Simulation summary

low quartz (silica), silicon-site palladium, μ_tot(q = 0) = 2 μB, μ_tot(q = -1) = 1 μB, q = -1 in a metastable atomic configuration by DD-r2SCAN (remark: the spin is unsure; a lower state was found; such values missed their lab check) → PL band width W(0 K) for electron capture by the 0 state 0.58 eV, emission FWHM at 0 K for hole capture in charge state -1 0.58 eV
CuAu-I ordered InGaAs2 (P-4m2), Ir on Ga's site, net spin 1 μB at charge +1 and 2 μB at charge 0 by DD-r2SCAN (remark: the spin is unsure; such values missed their lab check) → emission FWHM at 0 K for hole capture in charge state 0 0.10 eV
beta-Ga2O3 (C2/m), vacancy of Ga, on the Ga site with 4 O neighbours at a mean 1.84 Å, net spin 1 μB at charge -2 and 0 μB at charge -3, in a metastable form at charge -3 by HSE (remark: one charge is never the lowest (negative U); an unsure charge correction; the host also self-traps holes; such values missed their lab check) → emission FWHM at 0 K for hole capture in charge state -3 0.54 eV
diamond cubic silicon (Fd-3m), carbon-vacancy complex, spin magnetic moments of 0 and 1 μB in charge states 0 and -1, respectively by DD-r2SCAN (remark: the spin is unsure; may be a broken-symmetry spin state; such values missed their lab check) → PL band width W(0 K) for electron capture by the 0 state 0.14 eV, emission FWHM at 0 K for hole capture in charge state -1 0.14 eV
wurtzite gallium nitride (P6_3mc), missing gallium atom adjacent to gallium-site manganese, spin magnetic moments of 2 and 3 μB in charge states -1 and -2, respectively by r²SCAN (remark: the spin is unsure; may be a broken-symmetry spin state; such values missed their lab check) → emission FWHM at 0 K for hole capture in charge state -2 0.30 eV
monoclinic hafnium oxide (P2_1/c), hafnium-site iridium, spin magnetic moments of 1 and 0 μB in charge states 0 and -1, respectively by HISS (remark: the host also self-traps holes; such values missed their lab check) → emission FWHM at 0 K for hole capture in charge state -1 0.53 eV
4H-silicon carbide, carbon-site chlorine, hexagonal C site, spin moment 1 μB in charge state +2 and 0 μB in charge state +1 by r²SCAN (remark: the spin is unsure; such values missed their lab check) → PL band width W(0 K) for electron capture by the +2 state 0.30 eV, emission FWHM at 0 K for hole capture in charge state +1 0.43 eV
InGaZnO4 (IGZO) (P2/m), oxygen-site selenium, with an ordered cation distribution, O site with local environment 2 Ga + 2 Zn, mean neighbour distance 2.03 Å, net spin moment 1 μB when the charge is +1 and 0 μB when it is 0, in a metastable geometry when it is 0 by HSE (remark: one charge is never the lowest (negative U); such values missed their lab check) → PL band width W(0 K) for electron capture by the +1 state 0.42 eV, emission FWHM at 0 K for hole capture in charge state 0 0.39 eV
monoclinic zirconia, oxygen-site tellurium, O sublattice position coordinated by 3 Zr atoms, mean separation 2.09 Å, total spin magnetization 1 μB (charge state +1), 0 μB (charge state 0) by DD-r2SCAN (remark: it has rearranged away from the named sites; one charge is never the lowest (negative U); the host also self-traps holes; such values missed their lab check) → emission FWHM at 0 K for hole capture in charge state 0 0.44 eV
germanium-I, oxygen at a substitutional site, spin magnetic moments of 1 and 0 μB in charge states -1 and -2, respectively by HSE (remark: it has rearranged away from the named sites; such values missed their lab check) → emission FWHM at 0 K for hole capture in charge state -2 0.09 eV
beta-silicon nitride (P6_3/m), silicon-site cadmium, spin magnetic moments of 2 and 1 μB in charge states 0 and -1, respectively by HISS (remark: the spin is unsure; such values missed their lab check) → PL band width W(0 K) for electron capture by the 0 state 0.60 eV
zincblende SiGe, silicon-site mercury, ordered compound, not a random alloy, M_tot(q = -1) = 1 μB, M_tot(q = -2) = 0 μB by r²SCAN (remark: less sure for a partly filled level; such values missed their lab check) → PL band width W(0 K) for electron capture by the -1 state 0.08 eV
alpha-alumina (R-3c), cobalt interstitial, spin magnetic moments of 3 and 2 μB in charge states +2 and +1, respectively by HSE (remark: such values missed their lab check) → PL band width W(0 K) for electron capture by the +2 state 0.77 eV, emission FWHM at 0 K for hole capture in charge state +1 0.78 eV